Calculated properties

Crystal; Space group; Theory; Remark; ΔH_mix relative to KMnFeAs2 (Cmme) and NaMnFeAs2 (Cmme) [meV/atom]
orthorhombic Fe2Mn2NaKAs4; Cmm2, orthorhombic; PBE; doubtful: it includes the strain energy of another functional's geometry; 8.909